We ran r2SCAN+rVV10 with HSE06 band edges on Ta3N5(110) covered by SrSb2O6(10-12) and found that its hole barrier from SrSb2O6 into Ta3N5 is -2.14 eV and its electron barrier from Ta3N5 into SrSb2O6 is 0.483 eV.